Calculated properties

Formula	Space group	System	Theory	Isotropic ¹³C hyperfine coupling constant [MHz]	Anisotropic ¹³C HFC A_aniso (A∥ = A_iso + 2A_aniso) [MHz]	Local spin population from Voronoi analysis [electrons]
C	Fd-3m	As on C's site next to Mg on C's site, charge 0, spin 1/2, about C3v symmetry, nucleus: C with 4 C at 1.49 to 1.55 Å, 4.84 Å from the atom with the most spin, mean of 3 alike	DD-PBE0 on HSE06 geometries	5.18	0.91	0.007